crystal  symmetry  case  functional  remark  result
PdPtScY  F$\bar{4}$3m, #216  -  PBEsol+DMFT  -  largest persistent d-electron local moment in the paramagnet 0.000 μ_B; largest instantaneous d-electron local moment 0.733 μ_B; effective mass enhancement 1.004
PtRu  P4/mmm, #123  -  PBEsol+DMFT  -  largest persistent d-electron local moment in the paramagnet 0.240 μ_B; largest instantaneous d-electron local moment 1.618 μ_B; effective mass enhancement 1.196
LaRuGa5  P4/mmm  -  PBEsol+DMFT  -  largest persistent d-electron local moment in the paramagnet 0.075 μ_B; largest instantaneous d-electron local moment 1.446 μ_B; effective mass enhancement 1.051
BiNiRbF$_{6}$  P3, #143  -  PBEsol+DMFT  -  largest persistent d-electron local moment in the paramagnet 1.932 μ_B; largest instantaneous d-electron local moment 1.949 μ_B
Ag$_{5}$Nb  P4/mmm, #123  -  PBEsol+DMFT  -  largest persistent d-electron local moment in the paramagnet 0.191 μ_B; largest instantaneous d-electron local moment 1.798 μ_B; effective mass enhancement 1.090
RuLiF$_{6}$  P312, #149  (11$\bar{2}$0)-plane biaxial strain: +3%  PBEsol+DMFT  -  largest persistent d-electron local moment in the paramagnet 2.607 μ_B; largest instantaneous d-electron local moment 2.836 μ_B
cuprous chromite  Cmcm, #63  -  PBEsol+DMFT  -  largest persistent d-electron local moment in the paramagnet 2.890 μ_B; largest instantaneous d-electron local moment 3.041 μ_B
Ru$_{5}$NiTi  P4/mmm, #123  -  PBEsol+DMFT  -  largest persistent d-electron local moment in the paramagnet 0.203 μ_B; largest instantaneous d-electron local moment 1.587 μ_B; effective mass enhancement 1.271
VWSe$_{3}$Te  P3m1, #156  constrained to the WMoSe$_{3}$Te lattice  PBEsol+DMFT  -  largest persistent d-electron local moment in the paramagnet 0.804 μ_B; largest instantaneous d-electron local moment 2.029 μ_B; effective mass enhancement 1.596
AlV$_{6}$Ge  Pm$\bar{3}$, #200  -  PBEsol+DMFT  -  largest persistent d-electron local moment in the paramagnet 0.415 μ_B; largest instantaneous d-electron local moment 1.917 μ_B; effective mass enhancement 1.377
cubic manganese hexafluorozirconate  -  (001)-plane biaxial strain: +1%  PBEsol+DMFT  -  largest persistent d-electron local moment in the paramagnet 4.920 μ_B; largest instantaneous d-electron local moment 4.928 μ_B
RhNaTe$_{2}$  R3m, #160  -  PBEsol+DMFT  -  largest persistent d-electron local moment in the paramagnet 0.038 μ_B; largest instantaneous d-electron local moment 1.112 μ_B
MnTeF  P3m1, #156  constrained to the MnSeF lattice  PBEsol+DMFT  -  largest persistent d-electron local moment in the paramagnet 4.739 μ_B; largest instantaneous d-electron local moment 4.768 μ_B
LaMn2Ge2  Fmmm  -  PBEsol+DMFT  -  largest persistent d-electron local moment in the paramagnet 3.450 μ_B; largest instantaneous d-electron local moment 3.623 μ_B
RhFe$_{2}$Ta  I4/mmm, #139  -  PBEsol+DMFT  -  largest persistent d-electron local moment in the paramagnet 1.364 μ_B; largest instantaneous d-electron local moment 2.181 μ_B; effective mass enhancement 2.832
MoSTe  R3m, #160  (0001)-plane biaxial strain: +1%  PBEsol+DMFT  -  largest persistent d-electron local moment in the paramagnet 0.016 μ_B; largest instantaneous d-electron local moment 1.772 μ_B
Co$_{5}$NbTi$_{4}$  P4/mmm, #123  at 4.5 GPa  PBEsol+DMFT  -  largest persistent d-electron local moment in the paramagnet 0.579 μ_B; largest instantaneous d-electron local moment 1.760 μ_B; effective mass enhancement 1.705
1T-vanadium diselenide  P$\bar{3}$m1, #164  -  PBEsol+DMFT  -  largest persistent d-electron local moment in the paramagnet 0.615 μ_B; largest instantaneous d-electron local moment 1.928 μ_B; effective mass enhancement 1.609
Sc3MnPb2  P-3m1  -  PBEsol+DMFT  -  largest persistent d-electron local moment in the paramagnet 3.524 μ_B; largest instantaneous d-electron local moment 3.650 μ_B
MoSi  P2$_{1}$3, #198  -  PBEsol+DMFT  -  largest persistent d-electron local moment in the paramagnet 0.151 μ_B; largest instantaneous d-electron local moment 1.744 μ_B; effective mass enhancement 1.118
MnMgO$_{2}$  P4/mmm, #123  -  PBEsol+DMFT  not the ground state  largest persistent d-electron local moment in the paramagnet 4.827 μ_B; largest instantaneous d-electron local moment 4.844 μ_B
Nb2WB6  R-3m  -  PBEsol+DMFT  -  largest persistent d-electron local moment in the paramagnet 0.088 μ_B; largest instantaneous d-electron local moment 1.677 μ_B; effective mass enhancement 1.040
GeNbSi2C3Sn  Cm  -  PBEsol+DMFT  -  largest persistent d-electron local moment in the paramagnet 0.493 μ_B; largest instantaneous d-electron local moment 1.703 μ_B; effective mass enhancement 1.504
AuAgTi  I4mm, #107  -  PBEsol+DMFT  -  largest persistent d-electron local moment in the paramagnet 0.461 μ_B; largest instantaneous d-electron local moment 1.718 μ_B; effective mass enhancement 1.557
NiCuGaAl  F-43m  -  PBEsol+DMFT  -  largest persistent d-electron local moment in the paramagnet 0.012 μ_B; largest instantaneous d-electron local moment 0.925 μ_B; effective mass enhancement 1.073
AlZn$_{3}$Ni$_{4}$  I4/mmm, #139  -  PBEsol+DMFT  -  largest persistent d-electron local moment in the paramagnet 0.041 μ_B; largest instantaneous d-electron local moment 0.922 μ_B; effective mass enhancement 1.224
AlPd$_{2}$Y  P6$_{3}$/mmc, #194  -  PBEsol+DMFT  -  largest persistent d-electron local moment in the paramagnet 0.011 μ_B; largest instantaneous d-electron local moment 0.719 μ_B; effective mass enhancement 1.006
Ti$_{3}$SiC  Pm$\bar{3}$m, #221  -  PBEsol+DMFT  -  largest persistent d-electron local moment in the paramagnet 0.188 μ_B; largest instantaneous d-electron local moment 1.610 μ_B; effective mass enhancement 1.194
fluorite-type CoSi2  Fm-3m  +1% biaxial strain in the (001) plane  PBEsol+DMFT  -  largest persistent d-electron local moment in the paramagnet 0.055 μ_B; largest instantaneous d-electron local moment 1.277 μ_B; effective mass enhancement 1.112
NiCa$_{2}$  I4/mcm, #140  -  PBEsol+DMFT  -  largest persistent d-electron local moment in the paramagnet 0.026 μ_B; largest instantaneous d-electron local moment 0.850 μ_B; effective mass enhancement 1.070
IrCo$_{3}$GeSi$_{3}$  R3, #146  -  PBEsol+DMFT  -  largest persistent d-electron local moment in the paramagnet 0.086 μ_B; largest instantaneous d-electron local moment 1.332 μ_B; effective mass enhancement 1.282
RuWV$_{2}$Ta$_{2}$  P4mm, #99  -  PBEsol+DMFT  -  largest persistent d-electron local moment in the paramagnet 0.187 μ_B; largest instantaneous d-electron local moment 1.865 μ_B; effective mass enhancement 1.132